Simulation summary

| Formula | System | Functional | Remark | Length of the newly formed N-Co bond in the product [angstrom] |
|---|---|---|---|---|
| CoCl$_{2}$ (10-14) surface | ligand transfer Cl* + H(Me2amd) → Me2amd* + HCl (Me2amd = N,N'-dimethylacetamidinate), which hands Me2amd to a top Co atom (originally bonded to 5 Cl), 1.49 nm² slab cell | r2SCAN+rVV10 | the product has a lower form | 1.97 |